When TaBr4 adsorbed on the (110) facet of Al3Ta with Al as the terminating layer is calculated with detailed balance with unit sticking on r²SCAN+rVV10//rev-vdW-DF2 (remark: the same calculation in rev-vdW-DF2 missed its lab check on binding energies), the log10 of the desorption rate constant in s⁻¹ (200 °C) is -16.7, the log10 of the desorption rate constant in s⁻¹ (300 °C) is -10.6 and the log10 of the desorption rate constant in s⁻¹ (400 °C) is -6.4.
When the reaction [C2H3O2]* + CoCp2 → C5H5* + [C2H3O2]Co(C5H5) (CoCp2 = bis(cyclopentadienyl)cobalt) at a full inhibitor layer of acetic acid (bound by AcOH + OH* → C2H3O2* + H2O; 0.7 per nm²) on methylated amorphous SiO2 (a model of SiOCH), with 2.8 Si-CH3 and 1.4 OH per nm² (1.45 nm² cell) is calculated with HSE06-D3(BJ)//r²SCAN+rVV10 (remark: not checked against measurements; one patch of a glass that a learned potential made; the by-product is still bonded; the slab may have a lower form), the reaction energy (from the separated reactants to an intermediate that still holds the by-product) is 1.16 eV.
When the gas-phase reaction BiH2(NEt2) → BiH + HNEt2 is calculated with ωB97M-V//PBE0-D3(BJ) (remark: not checked against measurements; the products need a change of spin), the activation enthalpy at 298 K (one step) is 134.9 kJ/mol, the Gibbs energy of activation at 298 K and 1 bar (one step) is 135 kJ/mol, the Gibbs energy of activation at 500 K and 1 bar (one step) is 136 kJ/mol and the Gibbs energy of activation at 700 K and 1 bar (one step) is 137 kJ/mol.
When the reaction SiHCl3 → SiHCl2* + Cl* (opening one of the surface's Si-Si bonds) on Si(100)-(2×1):H with one H per dimer atom (1.18 nm² cell, gas at 10 Pa) is calculated with transition-state theory on ωB97M-V//r²SCAN+rVV10 (remark: r2SCAN+rVV10 missed its lab check on sticking probabilities; a lower path may exist; with estimated vibrations), the log10 of the rate constant of the reaction from the adsorbed state in s⁻¹ (250 °C) is -12.2.
We ran LAK on r²SCAN geometries on a Zn atom (bonded to 4 O; 3.43 Å from the defect) at interstitial H (charge -1; as H on metal; nearest metals Zn at 1.8 Å, In at 1.8 Å, Ga at 2.6 Å, Zn at 2.9 Å and Zn at 3.0 Å) in amorphous 1:3:2 indium-gallium-zinc oxide (remark: such values missed their lab check; a learned potential made the glass; usually not the lowest form at this charge) and found that its quadrupole coupling C_Q of ⁶⁷Zn is 26.2 MHz.
When P on the O site (P_O) in cubic MgO [Fm-3m] is calculated with hybrid DFT (HSE06) (remark: not checked against measurements), the zero phonon line (electron capture at charge 0) is 3.40 eV, the relaxation energy (electron capture at charge 0) is 1.16 eV, the mean phonon energy (electron capture at charge 0) is 73 meV, the lower bound on the Huang Rhys factor (electron capture at charge 0) is 15.8, the classical barrier to nonradiative capture (electron capture at charge 0) is 1.09 eV and the emission peak if radiative (electron capture at charge 0) is 2.24 eV.
When isolated Ca atom on a suspended pristine 1T-PtSe2 monolayer is calculated with HSE06+rVV10 on r²SCAN+rVV10 geometries (remark: the same calculation in r2SCAN+rVV10 missed its lab check), the binding energy (at its deepest site, against the free atom, positive if bound) is 2.69 eV.
We ran DFT (PBEsol) on the band of the symmetric N-H stretch of weakly hydrogen-bonded NH2 bonded to Si (2 modes per cell) at the reacting site after the step Mo(CO)6 → Mo(CO)5* + CO on β-Si3N4(0001) with 6.0 NH2 and 6.0 NH per nm² (1.5 nm² cell) (remark: not checked against measurements; the product may have lower forms) and found that its infrared intensity (per cell, field normal to the surface) is 1.2 km/mol.
We ran r²SCAN+rVV10 on a fully strained (unrelaxed in-plane) epitaxial Ru layer on Cu(110) (2 monolayers) and found that its work function is 4.92 eV, its shortest distance from the first layer to substrate Cu is 2.63 Å, its Bader charge per atom of the first layer is -0.03 e, its magnitude of the top layer's Hirshfeld spin moment per atom is 0.00 μB and its top layer's d-band centre relative to the Fermi level is -1.59 eV.
We ran r²SCAN + spin-orbit coupling + a Boltzmann size-effect model on cubic MgAg2Cd [Fm-3m] (averaged over orientations, single crystal with fully diffuse surfaces) (remark: not checked against measurements; its bulk resistivity comes from a calculation that missed its lab check) and found that its square-wire resistivity at 295 K (5 nm wide) is 22.8 μΩ cm, its square-wire resistivity at 295 K (10 nm wide) is 13.6 μΩ cm, its square-wire resistivity at 295 K (20 nm wide) is 8.99 μΩ cm and its square-wire resistivity at 295 K (50 nm wide) is 6.18 μΩ cm.
We ran harmonic transition-state theory on r²SCAN+rVV10//rev-vdW-DF2 on loss of one H atom from adsorbed Ti(CH3) to the surface, forming Ti(CH2)* and H*, on Al-terminated Al3Ti(110) (remark: the same calculation in rev-vdW-DF2 missed its lab check on barriers; the barrier may be too low, as DFT didn't follow the whole path) and found that its log10 of the forward rate constant in s⁻¹ (200 °C) is 2.9, its log10 of the forward rate constant in s⁻¹ (300 °C) is 4.6 and its log10 of the forward rate constant in s⁻¹ (400 °C) is 5.8.
We ran LAK on r²SCAN geometries on an O atom (bonded to 2 In and 1 Zn; 3.00 Å from the defect) at an O vacancy holding one H (charge -1; as H on metal; the missing O was bonded to 1 In and 2 Zn; nearest metals Zn at 1.6 Å, Zn at 1.9 Å, In at 2.0 Å, Zn at 3.0 Å and Zn at 3.1 Å) in amorphous 1:1:2 indium-gallium-zinc oxide (remark: such values missed their lab check; a learned potential made the glass; it may ionize in a larger cell; metals trap two of the electrons, and in HSE06 such forms are almost never as stable as charge +1) and found that its quadrupole coupling C_Q of ¹⁷O is 4.53 MHz.
We ran G₀W₀@r²SCAN + r²SCAN relaxation energies on As at an interstitial site (As_i) in alpha-GaN (remark: a lower state may be missing; an unsure finite-size correction; the host's gap may be too narrow; not converged with the cell's size; not checked against measurements) and found that its transition level above valence band (+3/+1) is 1.37 eV.
We ran PBEsol + non-self-consistent spin-orbit coupling on rescaled r²SCAN geometries on a suspended (001)-oriented film, 1.17 nm in thickness, of tetragonal WSi2 [I4/mmm] (9 atomic layers, both faces Si-terminated and cut 1.29 Å above the next W layer, 300 K, current along [110]) (remark: not checked against measurements) and found that its ballistic conductance per width (Fermi level shifted by -0.2 eV) is 6.62 G₀/nm, its ballistic conductance per width (Fermi level shifted by -0.1 eV) is 5.11 G₀/nm, its ballistic conductance per width (Fermi level shifted by +0.1 eV) is 7.21 G₀/nm and its ballistic conductance per width (Fermi level shifted by +0.2 eV) is 7.27 G₀/nm.
We ran DFT (r2SCAN) on an In atom (bonded to 5 O; to 6 O without the defect; 2.48 Å from the defect) at an O vacancy (charge 0; the missing O was bonded to 2 In, 1 Ga and 1 Zn; nearest metals Ga at 1.5 Å, Zn at 1.8 Å, In at 2.0 Å, In at 2.5 Å and Zn at 3.3 Å) in a-InGaZnO4 (cooling rate 3 K/ps) (remark: not checked against measurements; a learned potential made the glass; with the core hole its sign may differ) and found that its initial-state In 1s binding-energy shift (relative to its element's mean in the defect-free film) is 0.04 eV and its initial-state In 1s binding-energy shift (relative to the same atom without the defect) is -0.12 eV.
When the reaction O-H* + Hf(MeCp)2Me(OMe) → O-Hf(MeCp)2(OMe)* + CH4 (Hf(MeCp)2Me(OMe) = methoxo(methyl)bis(methylcyclopentadienyl)hafnium) at a full inhibitor layer of aniline (bound by aniline + OH* → C6H6N* + H2O; 4.2 per nm²), less one molecule per cell, on amorphous HfO2 with 6.7 OH per nm² (1.19 nm² cell, gas at 10 Pa) is calculated with transition-state theory on HSE06-D3(BJ)//r²SCAN+rVV10 (remark: not checked against measurements; a surface atom is drawn up, over an unknown barrier; an unconfirmed saddle; one patch of a glass that a learned potential made; with estimated vibrations), the log10 of the net rate per site in s⁻¹, ignoring competing reactions (150 °C) is -23.4, the log10 of the net rate per site in s⁻¹, ignoring competing reactions (250 °C) is -19.8 and the log10 of the net rate per site in s⁻¹, ignoring competing reactions (350 °C) is -17.4.
We ran r²SCAN-D4/SMD//B3LYP-D4 on the aqueous cleavage of the Zn-O bond of Zn(OH)(H2O)2-OGa(OH)2(H2O) (a cluster model of an oxide of In, Ga, Zn or Sn, such as IGZO or ITO) by H3PO4 (3 further explicit waters, etchant at 1 mol/L, a path on which the metal first binds the new group) (remark: this method missed its lab check; includes the metal's uptake of water; the metal may hold too few waters; forms with a further bridge, which can be much lower, were left out) and found that its Gibbs energy of the reactant complex relative to the separated reactants (25 °C) is -54.5 kJ/mol, its Gibbs energy of the first transition state relative to the separated reactants (Zn-O forms, 25 °C) is -38.7 kJ/mol, its Gibbs energy of the intermediate relative to the separated reactants (with the bond whole and a new group other than water on the metal, 25 °C) is -69.3 kJ/mol, its Gibbs energy of the second transition state relative to the separated reactants (Zn-O breaks, 25 °C) is -54.4 kJ/mol and its Gibbs energy of the product complex relative to the separated reactants (25 °C) is -58.0 kJ/mol.
We ran RPBE//rev-vdW-DF2 on the elementary step cyclo[CH(O)CHCHCHCHCH]* → cyclo[CCHCH(O)CHCHCH]* + H* on the Ir(211) surface (remark: not checked against measurements) and found that its reaction energy (each species adsorbed separately) is 0.37 eV.
When As-doped 3C-SiC (F-43m) with 3.12% of the Si sites substituted (1.5×10²¹ cm⁻³) (periodic array of neutral dopants, at the undoped r2SCAN lattice, no spin-orbit coupling) is calculated with TASK on r²SCAN geometries (remark: the same calculation in HSE06 missed its lab check), the optical effective mass (undoped host with as many electrons in rigid bands) is 0.348 m_e and the unscreened plasma energy (undoped host with as many electrons in rigid bands) is 2.45 eV.
We ran RPBE//rev-vdW-DF2 on the reaction Ta(N(CH3)2)3(NH)* → Ta(N(CH3)2)3* + NH* on N-terminated ε-TaN(10-11) (remark: the saddle has no imaginary mode on a rigid slab) and found that its activation barrier from the adsorbed reactant is 1.29 eV.
When the surface reaction CCCHCHCCO_ads → CCHCHCC_ads + CO_ads over Mo(111) is calculated with r²SCAN+rVV10//rev-vdW-DF2 (remark: the same calculation in rev-vdW-DF2 missed its lab check; the saddle has no imaginary mode on a rigid slab), the activation barrier from the adsorbed reactant is 0.76 eV.
When La on the Al site (La_Al) in α-Al2O3 (charge +2, spin 1, about C1 symmetry, nucleus: La with 10 O at 2.13 to 3.02 Å, part of the defect, 4.14 Å from the atom with the most spin) is calculated with PBEsol on HSE06 geometries, the net spin on the atom (in its Voronoi cell) is 0.068 electrons.
When ZnO (space group P63mc) doped with 1.2×10²¹ cm⁻³ Se (2.78% of the O sublattice) (periodic array of neutral dopants, at the undoped r2SCAN lattice, no spin-orbit coupling) is calculated with DFT (r2SCAN) (remark: not checked against measurements), the band velocity relative to the undoped band's (corrected for the array's band folding, conduction band, at the level that one electron per dopant would reach) is 1.01, the spectral weight kept by the unfolded band (conduction band, at the level that one electron per dopant would reach) is 95 %, the share of the band on Se (conduction band, at the level that one electron per dopant would reach) is 1.9 % and the share of the band on the replaced atom before doping (conduction band, at the level that one electron per dopant would reach) is 1.6 %.
We ran r²SCAN-D4//ωB97X-D3(BJ) on the gas-phase addition VOCl3 + CH3OH → V(CH3O)(OH)Cl3 (remark: not checked against measurements) and found that its activation enthalpy at 298 K (from separated reactants, singlet path) is 84.8 kJ/mol.